DFT results

According to GGA-PBE, Fe3Rh3AsP2 (Pm) has a mean distance from the Rh site to its first shell of neighbours of 2.707 Å.